HSE06 predicts that hexagonal SnCuZr [P6₃mc, #186] (+1.5% biaxial strain in the (0001) plane, other dimensions held) has a density of states within about 0.2 eV of the Fermi energy of 0.373 states/eV per atom, an energy difference ΔE with respect to the unstrained lattice of 7.411 meV/atom and a mean in-plane stress (negative in compression) of 4.115 GPa.